First-principles data

FeNi2PdPt (P21/m) by r²SCAN → DOS at EF with SOC 0.88 per eV per atom
Hf-Ru-Pd compound Hf4Ru3Pd (No. 47) by r²SCAN → DOS at EF with SOC 0.64 per eV per atom
Ra2LaPtO6 (Fm-3m) by r²SCAN → DOS at EF with SOC 0.46 per eV per atom
BaMg10Au2 (Fmmm) by r²SCAN → DOS at EF with SOC 0.52 per eV per atom
Pd-Ag-Sn compound Pd6Ag2Sn (No. 12) by r²SCAN → DOS at EF with SOC 0.37 per eV per atom
Pu-Pd-Ga compound PuPdGa (No. 194) by r²SCAN → DOS at EF with SOC 0.71 per eV per atom
LaPtAlSi2 (I4mm) by r²SCAN → DOS at EF with SOC 0.34 per eV per atom, cohesive energy with SOC 5.25 eV per atom
Y-Ni-Ga-Sn compound Y2Ni4GaSn3 (No. 115) by r²SCAN → DOS at EF with SOC 0.59 per eV per atom
Sc4GaCSb (Cmcm) by r²SCAN → DOS at EF with SOC 0.10 per eV per atom
La-Ni-Sn compound LaNiSn3 (No. 31) by r²SCAN → DOS at EF with SOC 0.30 per eV per atom
Ni-Rh-Pt compound Ni3Rh2Pt3 (No. 71) by r²SCAN → DOS at EF with SOC 0.91 per eV per atom, cohesive energy with SOC 5.03 eV per atom
Hg2GaCl (mercury gallium chloride) (No. 11) by r²SCAN+rVV10 → DOS at EF with SOC 0.12 per eV per atom